DFT results

## orthorhombic CrTa₂Si₆ (C222, orthorhombic), (001) face, 6.5 Å film
GGA-PBE results
remark: doubtful: it includes the strain energy of another functional's geometry
E_surf: 2.26 J m⁻²

## orthorhombic MoWNb (Fmm2, orthorhombic), (010) face, 4.5 Å film
GGA-PBE results
remark: doubtful: it includes the strain energy of another functional's geometry
E_surf: 2.76 J m⁻²

## tetragonal BiLaSr (I4/mmm, tetragonal), (100) face, 9.8 Å film
PET-OMat-S (machine-learned potential) results
E_surf: 0.50 J m⁻²

## GeSiC2 (R3m), (11-20) surface, 6.3 Å film
AM05 results
remark: doubtful: it includes the strain energy of another functional's geometry
E_surf: 2.11 J m⁻²

## scheelite-type NaO₄I, (001) face, 8.8 Å film
SCAN results
remark: doubtful: it includes the strain energy of another functional's geometry
E_surf: 0.27 J m⁻²

## thortveitite-type YDS, (110) face, 16.3 Å film
GGA-PBE results
E_surf: 0.91 J m⁻²

## orthorhombic ordered Ge₀.₅Si₀.₅O₂ (Cmmm, orthorhombic), (100) face, 12.3 Å film
LDA results
remark: doubtful: it includes the strain energy of another functional's geometry
E_surf: 1.50 J m⁻²

## ScAgGe (P-62m), (10-10) surface, 15.7 Å film
GGA-PBEsol results
E_surf: 1.62 J m⁻²

## monoclinic CuLiO₂ (C2/m, monoclinic), (100) face, 5.0 Å film
SevenNet-0 (machine-learned potential) results
E_surf: 0.19 J m⁻²

## rhombohedral Li₅NCl₂ (R3̄m, rhombohedral), (112̄0) face, 7.2 Å film
r2SCAN+D3(BJ) results
E_surf: 0.69 J m⁻²

## sphalerite-type cadmium(II) telluride, (110) face, 9.4 Å film
Stillinger-Weber (force field) results
E_surf: 0.55 J m⁻²

## α-gallia (R3̄c, rhombohedral), (0001) face, 6.8 Å film
PET-MAD-S 1.6 (machine-learned potential) results
E_surf: 1.13 J m⁻²

## trigonal Al₃PAs₂ (P3m1, trigonal), (112̄0) face, 4.0 Å film
MACE-MPA-0+D3(BJ) (machine-learned potential) results
E_surf: 0.88 J m⁻²

## MgSnAs2 (R3m), (11-20) surface, 8.7 Å film
PET-OMAD-S (machine-learned potential) results
E_surf: 0.51 J m⁻²

## BaPbS2 (R-3m), (11-20) surface, 8.7 Å film
SevenNet-0 (machine-learned potential) results
E_surf: 0.36 J m⁻²

## RuNiSi (P-62m), (10-10) surface, 17.3 Å film
r²SCAN results
E_surf: 2.20 J m⁻²